First-principles data

crystal & symmetry & case & method & remark & formation energy from the elements [eV/atom] & experimental value \\
\hline
Fe$_6$InGe (iron indium germanide) & #123 & - & HSE06 hybrid DFT & doubtful: it relaxed to a cell whose proportions differ from the given one's by over 8% & -0.01 & - \\
ZrCo2Sb2 & P-3m1 & - & MACE-MPA-0 (machine-learned potential) & - & -0.23 & - \\
intermetallic NbTiCo$_{10}$ & #148 & - & DFT (PBEsol) & - & -0.07 & - \\
CoSnF$_6$ (cobalt tin fluoride) & #87 & magnetic ordering: ferromagnetic & vdW-DF-cx & doubtful: it includes the strain energy of another functional's geometry & -2.20 & - \\
Na$_4$Y$_2$ScInSe$_8$ & #12 & - & r²SCAN-L & doubtful: it includes the strain energy of another functional's geometry & -1.62 & - \\
PtGeTe & #29 & - & MACE-MPA-0 (machine-learned potential) & - & -0.47 & - \\
ditungsten nitride (W$_2$N) & #136 & - & AM05 & - & -0.12 & W2N (face-centred cubic, Fm-3m): formation enthalpy -17.2 kcal/mol \\
Ba2Pt2Au2BiAsSb2 & Pm & - & TPSS & doubtful: it includes the strain energy of another functional's geometry & -0.67 & - \\